With r2SCAN, we obtain for cubic rubidium cadmium fluoride a ν of the strongest IR band of 421 cm^-1, a maximum IR mode intensity of 480 km/mol, an IR intensity summed over all modes of 915 km/mol and a highest polar longitudinal optical phonon frequency of 476 cm^-1.
With r2SCAN, we obtain for rhombohedral Sr$_6$CdHf(BO$_3$)$_6$ [R$\bar{3}$] a ν of the strongest IR band of 1162 cm^-1, a maximum IR mode intensity of 7448 km/mol, an IR intensity summed over all modes of 24911 km/mol and a highest polar longitudinal optical phonon frequency of 1372 cm^-1.
With r²SCAN+U and HSE06, we obtain for PbSb2O6-type manganese antimonate a ν of the strongest IR band of 523 cm^-1, a maximum IR mode intensity of 2554 km/mol, an IR intensity summed over all modes of 5737 km/mol and a highest polar longitudinal optical phonon frequency of 709 cm^-1.
With r2SCAN, we obtain for cubic praseodymium aluminate a ν of the strongest IR band of 433 cm^-1, a maximum IR mode intensity of 2200 km/mol, an IR intensity summed over all modes of 4614 km/mol and a highest polar longitudinal optical phonon frequency of 766 cm^-1.
Calculations on AgPtPS2 [Cmc21] with r2SCAN yield a ν of the strongest IR band of 280 cm^-1, a maximum IR mode intensity of 300 km/mol, an IR intensity summed over all modes of 1321 km/mol and a highest polar longitudinal optical phonon frequency of 520 cm^-1.
With r²SCAN+U and HSE06, we obtain for Fe3F8·2H2O [P-1] a ν of the strongest IR band of 3647 cm^-1, a maximum IR mode intensity of 1787 km/mol, an IR intensity summed over all modes of 8439 km/mol and a highest polar longitudinal optical phonon frequency of 3674 cm^-1.
Calculations on Ho2Se3 [Fddd] with r²SCAN+rVV10 and r²SCAN yield a ν of the strongest IR band of 139 cm^-1, a maximum IR mode intensity of 192 km/mol, an IR intensity summed over all modes of 1363 km/mol and a highest polar longitudinal optical phonon frequency of 223 cm^-1.
Calculations on rhombohedral MoTeSe [R3m] with r²SCAN+rVV10 and r²SCAN yield a ν of the strongest IR band of 263 cm^-1, a maximum IR mode intensity of 153 km/mol, an IR intensity summed over all modes of 193 km/mol and a highest polar longitudinal optical phonon frequency of 324 cm^-1.
Calculations on beta-K2SO4-type Cs2SeO4 [Pnma] with r2SCAN yield a ν of the strongest IR band of 848 cm^-1, a maximum IR mode intensity of 486 km/mol, an IR intensity summed over all modes of 2106 km/mol and a highest polar longitudinal optical phonon frequency of 892 cm^-1.
Calculations on cubic Na$_3$Mg(CO$_3$)$_2$Cl [Fd$\bar{3}$] with r2SCAN yield a ν of the strongest IR band of 1457 cm^-1, a maximum IR mode intensity of 2859 km/mol, an IR intensity summed over all modes of 6923 km/mol and a highest polar longitudinal optical phonon frequency of 1536 cm^-1.
Calculations on triclinic BaCaLaSbO$_6$ [P$\bar{1}$] with r2SCAN yield a ν of the strongest IR band of 603 cm^-1, a maximum IR mode intensity of 1140 km/mol, an IR intensity summed over all modes of 8409 km/mol and a highest polar longitudinal optical phonon frequency of 715 cm^-1.
With r²SCAN and HSE06, we obtain for tetragonal NaMnSb [P4/nmm] a ν of the strongest IR band of 178 cm^-1, a maximum IR mode intensity of 168 km/mol, an IR intensity summed over all modes of 386 km/mol and a highest polar longitudinal optical phonon frequency of 214 cm^-1.
Calculations on triclinic AgZnF$_5$ [P$\bar{1}$] with r2SCAN yield a ν of the strongest IR band of 491 cm^-1, a maximum IR mode intensity of 338 km/mol, an IR intensity summed over all modes of 1595 km/mol and a highest polar longitudinal optical phonon frequency of 611 cm^-1.
Calculations on rhombohedral MgB$_9$N [R$\bar{3}$m] with r2SCAN yield a ν of the strongest IR band of 1084 cm^-1, a maximum IR mode intensity of 1512 km/mol, an IR intensity summed over all modes of 3047 km/mol and a highest polar longitudinal optical phonon frequency of 1154 cm^-1.
Calculations on tetragonal Ga$_4$Sb$_3$As [I$\bar{4}$2m] with r²SCAN+rVV10 and r²SCAN yield a ν of the strongest IR band of 246 cm^-1, a maximum IR mode intensity of 470 km/mol, an IR intensity summed over all modes of 983 km/mol and a highest polar longitudinal optical phonon frequency of 255 cm^-1.
Calculations on orthorhombic CaLaCuSe$_3$ [Cmcm] with r²SCAN+rVV10 and r²SCAN yield a ν of the strongest IR band of 165 cm^-1, a maximum IR mode intensity of 554 km/mol, an IR intensity summed over all modes of 1583 km/mol and a highest polar longitudinal optical phonon frequency of 233 cm^-1.
Calculations on CsDyS2 [R-3m] with r²SCAN+rVV10 and r²SCAN yield a ν of the strongest IR band of 173 cm^-1, a maximum IR mode intensity of 1111 km/mol, an IR intensity summed over all modes of 1441 km/mol and a highest polar longitudinal optical phonon frequency of 293 cm^-1.
With r2SCAN, we obtain for rhombohedral HfNb$_3$O$_6$ [R$\bar{3}$] a ν of the strongest IR band of 657 cm^-1, a maximum IR mode intensity of 4322 km/mol, an IR intensity summed over all modes of 11314 km/mol and a highest polar longitudinal optical phonon frequency of 777 cm^-1.
Calculations on CaLa4Si3O13 [P63] with r2SCAN yield a ν of the strongest IR band of 923 cm^-1, a maximum IR mode intensity of 4534 km/mol, an IR intensity summed over all modes of 16743 km/mol and a highest polar longitudinal optical phonon frequency of 1002 cm^-1.
With r2SCAN, we obtain for In2HfTeO8 [Cmmm] a ν of the strongest IR band of 415 cm^-1, a maximum IR mode intensity of 2956 km/mol, an IR intensity summed over all modes of 10141 km/mol and a highest polar longitudinal optical phonon frequency of 782 cm^-1.
Calculations on cubic Co$_5$GaS$_8$ [F$\bar{4}$3m] with r²SCAN+U and HSE06 yield a ν of the strongest IR band of 364 cm^-1, a maximum IR mode intensity of 773 km/mol, an IR intensity summed over all modes of 1562 km/mol and a highest polar longitudinal optical phonon frequency of 399 cm^-1.
With r2SCAN, we obtain for tetragonal AgMgPO$_4$ [I$\bar{4}$] a ν of the strongest IR band of 1037 cm^-1, a maximum IR mode intensity of 1481 km/mol, an IR intensity summed over all modes of 3798 km/mol and a highest polar longitudinal optical phonon frequency of 1110 cm^-1.
Calculations on tetragonal Cd$_4$OF$_6$ [P4$_2$/nmc] with r2SCAN yield a ν of the strongest IR band of 230 cm^-1, a maximum IR mode intensity of 879 km/mol, an IR intensity summed over all modes of 2647 km/mol and a highest polar longitudinal optical phonon frequency of 513 cm^-1.
With r2SCAN, we obtain for orthorhombic cobalt antimony sulfide [Pbca] a ν of the strongest IR band of 214 cm^-1, a maximum IR mode intensity of 165 km/mol, an IR intensity summed over all modes of 845 km/mol and a highest polar longitudinal optical phonon frequency of 356 cm^-1.
With r2SCAN, we obtain for orthorhombic LiGaCl$_3$ [Pnma] a ν of the strongest IR band of 198 cm^-1, a maximum IR mode intensity of 304 km/mol, an IR intensity summed over all modes of 1298 km/mol and a highest polar longitudinal optical phonon frequency of 367 cm^-1.
With r²SCAN+rVV10 and r²SCAN, we obtain for orthorhombic Rb$_2$CuVS$_4$ [Fddd] a ν of the strongest IR band of 468 cm^-1, a maximum IR mode intensity of 690 km/mol, an IR intensity summed over all modes of 1402 km/mol and a highest polar longitudinal optical phonon frequency of 498 cm^-1.
Calculations on monoclinic NaFe(SO$_4$)F [C2/c] with r²SCAN+U and HSE06 yield a ν of the strongest IR band of 1091 cm^-1, a maximum IR mode intensity of 981 km/mol, an IR intensity summed over all modes of 3895 km/mol and a highest polar longitudinal optical phonon frequency of 1193 cm^-1.
With r2SCAN, we obtain for monoclinic CuAl$_5$Se$_8$ [C2] a ν of the strongest IR band of 298 cm^-1, a maximum IR mode intensity of 897 km/mol, an IR intensity summed over all modes of 4487 km/mol and a highest polar longitudinal optical phonon frequency of 426 cm^-1.
With r²SCAN+U and HSE06, we obtain for tetragonal chromium niobate [I4$_1$md] a ν of the strongest IR band of 337 cm^-1, a maximum IR mode intensity of 2043 km/mol, an IR intensity summed over all modes of 9271 km/mol and a highest polar longitudinal optical phonon frequency of 820 cm^-1.
Calculations on monoclinic K$_2$Cu$_2$ThS$_4$ [C2/m] with r2SCAN yield a ν of the strongest IR band of 171 cm^-1, a maximum IR mode intensity of 479 km/mol, an IR intensity summed over all modes of 2391 km/mol and a highest polar longitudinal optical phonon frequency of 308 cm^-1.
With r²SCAN and HSE06, we obtain for monoclinic K$_3$NaRu$_2$O$_8$ [C2/c] a ν of the strongest IR band of 816 cm^-1, a maximum IR mode intensity of 890 km/mol, an IR intensity summed over all modes of 4990 km/mol and a highest polar longitudinal optical phonon frequency of 881 cm^-1.
Calculations on Ba8In8O19 [Cm] with r2SCAN yield a ν of the strongest IR band of 254 cm^-1, a maximum IR mode intensity of 2947 km/mol, an IR intensity summed over all modes of 24353 km/mol and a highest polar longitudinal optical phonon frequency of 647 cm^-1.